[HSE06 hybrid DFT] monoclinic HfO2 (P21/c), S on O's site: magnetic moment (q = +4) = 0 Bohr magnetons, magnetic moment (q = +2) = 0 Bohr magnetons, magnetic moment (q = 0) = 0 Bohr magnetons, magnetic moment (q = -1) = 1 Bohr magnetons